DFT results

aqueous cleavage of the Si-F bond of Si(OSiH3)3-F (a cluster model of fluorinated SiO2) by H3PO4, 3 additional explicit water molecules, 1 M etchant, associative mechanism; ωB97M-V/C-PCM//B3LYP-D4 (remark: this method missed its lab check; in ωB97M-V/SMD it lies below a neighboring minimum, so is no barrier from that side); Gibbs energy of activation Δ‡G for TS1 measured from the isolated reactants (formation of the Si-O bond, 25 °C) 48.1 kJ mol⁻¹
pyridine adsorbed on fluorinated anatase TiO2(101), with 5.2 terminal F and 5.2 bridging F per nm², coverage 0.86 per nm², intact; rev-vdW-DF2//r2SCAN+rVV10 (remark: not checked against measurements); adsorbate binding energy Eb (more negative = stronger binding) -0.69 eV
Si(001)-(2×1):Cl, reaction Si2H6(g) + Cl* → SiH3* + SiH3Cl(g) (exchange with a surface group; the two bonds swap partners) at a surface Si atom, in-plane supercell area 2.36 nm²; transition-state theory on RPBE//r2SCAN+rVV10 (remark: not checked against measurements); log rate (base 10, s⁻¹ per free site) with the gas at 1 Torr as the initial state, at 400 °C -23.7; log rate (base 10, s⁻¹ per free site) with the gas at 1 Torr as the initial state, at 600 °C -17.9; log rate (base 10, s⁻¹ per free site) with the gas at 1 Torr as the initial state, at 800 °C -14.2; log rate (base 10, s⁻¹ per free site) with the gas at 1 Torr as the initial state, at 1000 °C -11.6
the gas-phase dissociation AlMe(OSiH3) → AlMe + SiH3O; ωB97M-V//ωB97X-D3(BJ) (remark: not checked against measurements); D_0 4.09 eV
gaseous Co(CO)4, at 10 Pa with 100 Pa N2 as the bath gas; unimolecular rate theory on ωB97M(2)//PBE0-D3(BJ) (remark: the same calculation in ωB97M-V missed its lab check on main-group rates; far from the other functionals; a ground state's spin is unsure); upper bound on the total one-step unimolecular decomposition rate constant, as log10(k/s⁻¹), at 100 °C -10.6; upper bound on the total one-step unimolecular decomposition rate constant, as log10(k/s⁻¹), at 200 °C -4.2; upper bound on the total one-step unimolecular decomposition rate constant, as log10(k/s⁻¹), at 300 °C -0.1; upper bound on the total one-step unimolecular decomposition rate constant, as log10(k/s⁻¹), at 400 °C 2.8; lower bound on decomposition temperature T_dec, defined by a total one-step unimolecular rate of 0.01 s⁻¹ 250 °C
amorphous SiN:H network in which H makes up 20% of the atoms (Si44N62H26 cell), reaction Si-H + NH3 → Si-NH2 + H2 of one molecule with one Si-H bond, at one typical bond of length 1.48 Å, where the Si under attack is bound to H at 1.48 Å and three N at 1.73, 1.74 and 1.81 Å, and the departing H to 1 Si; transition-state theory on r2SCAN+rVV10 (remark: not checked against measurements; the glass is a bond-switching model; may be several orders of magnitude too high; no tunnelling or back reaction); log₁₀ k (k in s⁻¹, from the reactant complex, 25 °C) -19.8
adsorbed H2O on the Si termination of C49-TiSi2(021) (indexed with a < c < b); detailed balance with unit sticking on optB88-vdW//rev-vdW-DF2 (remark: the same calculation in rev-vdW-DF2 missed its lab check on binding energies); log10 of the rate constant for desorption in s⁻¹ at 200 °C 11.6; log10 of the rate constant for desorption in s⁻¹ at 300 °C 12.2; log10 of the rate constant for desorption in s⁻¹ at 400 °C 12.5
amorphous InGaZnO4 with a low mass density of 4.75 g cm⁻³, Ga atom (bonded to 4 O at 1.80 to 1.92 Å), non-defective cell, melt-quench realization 7; r2SCAN with semicore states (remark: such values missed their lab check; a learned potential made the glass); ⁷¹Ga NMR quadrupolar coupling parameter C_Q 18.7 MHz
the gas-phase ion-pair formation e⁻ + MoCl4Br → MoCl4⁺ + Br⁻ + e⁻; PBE0-D3(BJ)//ωB97X-D3(BJ) (remark: not checked against measurements); thermodynamic threshold energy at 0 K 6.83 eV
chlorine substituting for oxygen in amorphous indium zinc oxide with In:Zn = 1:3; DD-PBE0 (remark: a learned potential made the glass; not checked against measurements); width (standard deviation) of the distribution over sites of V_O filling energies (from half a molecule of Cl2, charge going from 0 to +1, EF = E_CBM) 0.63 eV; width (standard deviation) of the distribution over sites of V_O filling energies (from half a molecule of Cl2, charge going from +2 to +1, EF = E_CBM) 0.73 eV
Al(N(CH3)2)F2 adsorbed on Al/Ir-terminated IrAl(110); rev-vdW-DF2 (remark: this method missed its lab check); adsorption energy ΔE_ads (exothermic negative) -2.62 eV; E_form (ref. Al(s), CH4(g), NH3(g), HF(g), H2(g)) -3.60 eV
elementary step SiF3CH3* → SiF2CH3* + F* on Si-terminated MoSi2(10-11) (hexagonal phase); optB88-vdW//rev-vdW-DF2 (remark: the same calculation in rev-vdW-DF2 missed its lab check); forward barrier Ea,fwd, referenced to the adsorbed reactant 1.19 eV; ETS relative to the gas-phase reactant 0.78 eV
In-Ga-O in the amorphous phase (In:Ga at. ratio 3:1), O atom (bonded to 4 In; 3.37 Å from the defect) at interstitial H (charge +1; as a hydroxyl; nearest metals In at 2.6 Å, In at 2.7 Å, In at 2.8 Å, In at 2.9 Å and In at 3.0 Å); LAK on r2SCAN geometries (remark: such values missed their lab check; a learned potential made the glass; includes a lasting rearrangement of the glass); C_Q(¹⁷O) -1.90 MHz
amorphous Ga-Zn oxide (Ga:Zn = 2:1), Ga atom (neighbours O at 1.81, 1.84 and 1.92 Å; H at 1.57 Å; nearest metal Zn at 2.94 Å; 1.57 Å from the defect) at an O vacancy holding one H (charge -1; as H on metal; the missing O was bonded to 2 Ga and 1 Zn; nearest metals Ga at 1.4 Å, Zn at 1.5 Å, Ga at 2.1 Å, Zn at 3.1 Å and Ga at 3.3 Å); r2SCAN ΔSCF (remark: not checked against measurements; a learned potential made the glass; metals trap two of the electrons, and in HSE06 such forms are almost never as stable as charge +1; without the cell's charged background, about 0.2 eV higher per unit of positive charge); Ga 2p BE shift vs. mean Ga BE of the defect-free film -0.64 eV
free-standing ZrO2 slab (parent phase: polar orthorhombic Pca21, orientation: (100), cation layers: 6), P ∥ c, 2 × (O → 2 F) per face, 26 Å² cell; r2SCAN+rVV10 (remark: not checked against measurements); vertical distance from cation layer 1 to cation layer 2, counted from the surface and averaged over the upper and lower faces 2.662 angstrom; vertical distance from cation layer 2 to cation layer 3, counted from the surface and averaged over the upper and lower faces 2.636 angstrom; vertical distance from cation layer 3 to cation layer 4, counted from the surface and averaged over the upper and lower faces 2.636 angstrom
cleavage of fluorine from surface-bound SiClF2, with SiClF and F both staying adsorbed, on TaSi2(10-12) terminated by silicon; RPBE//rev-vdW-DF2 (remark: not checked against measurements); reaction energy with each species adsorbed separately 0.27 eV